Calculated properties

At the HSE06 level, PbB2S2OF2 (Cm, monoclinic) shows a calculated band gap of 3.46 eV.
At the HSE06 level, LiFeZrSnO6 (R3, rhombohedral) (remark: not the ground state) shows a magnetic moment of 0.50 μB/atom.